DFT results

reaction Cu(hfac)2(g) + 8 HCHO(g) → Cu(s) + 3 C2H2(g) + 12 CO(g) + 12 HF(g), hfac: hexafluoroacetylacetonate
functional: r2SCAN+rVV10//rev-vdW-DF2
remark: this method missed its lab check, putting depositions too far uphill
electronic reaction energy ΔE$_r$: 8.78 eV
ΔG at 200 °C with each gas at 1 bar: -5.44 eV
ΔG at 300 °C with each gas at 1 bar: -8.18 eV
ΔG at 400 °C with each gas at 1 bar: -10.93 eV